{"compound": "gas-phase ion-pair formation e⁻ + CoCp(CO)2 → CoCp(CO)⁻ + CO⁺ + e⁻", "method": "PBE0-D3(BJ)//ωB97X-D3(BJ)", "remark": "not checked against measurements; the double hybrid and the other functionals disagree", "0 K thermochemical threshold energy [eV]": 14.52}
{"compound": "the gas-phase dissociative ionization e⁻ + C2H3 → C2H2⁺ + H + 2 e⁻", "system": "parent molecule: vinyl radical", "method": "B2GP-PLYP-D3(BJ)//ωB97X-D3(BJ)", "remark": "not checked against measurements", "0 K thermochemical threshold energy [eV]": 12.70}
{"compound": "the gas-phase dissociative electron attachment e⁻ + Rh(SiH3)(CO) → Rh(SiH3)⁻ + CO", "method": "B2GP-PLYP-D3(BJ)//ωB97X-D3(BJ)", "remark": "not checked against measurements; spin-contaminated", "0 K thermochemical threshold energy [eV]": 1.26}
{"compound": "gas-phase DEA reaction RhCl4 + e⁻ → RhCl3⁻ + Cl", "method": "PBE0-D3(BJ)//ωB97X-D3(BJ)", "remark": "not checked against measurements; a ground state's spin is unsure", "0 K thermochemical threshold energy [eV]": -2.07}